According to r²SCAN+rVV10, tetragonal CuZnPS4 in I-4, tetragonal has a ΔHf of -0.52 eV atom⁻¹. At the HSE06, on r²SCAN+rVV10's cells level, Ba4NI4Br in I222 shows a rate of change of the HSE06 band gap with pressure of -209 meV per GPa and a HSE06 hydrostatic gap deformation potential ∂Eg/∂ln V of 3.74 eV.